First-principles data

Formula & Case & Functional & Remark & Thermodynamic charge-state transition energy (+2/+1) measured from the valence band top of amorphous ZrO2 [eV] \\
\hline
oxygen vacancy with incorporated hydrogen near the interface between amorphous ZrO2 and the amorphous SiO2 beneath it & depth in a-ZrO2 = 0.3 Å, relative to interface 1 & TASK & one site in one model; one charge is only metastable; the glass itself may hold the carrier; the passivant doesn't stay bonded at the defect; includes a wider rearrangement of the stack; the same calculation in HSE06 missed its lab check & -0.32 \\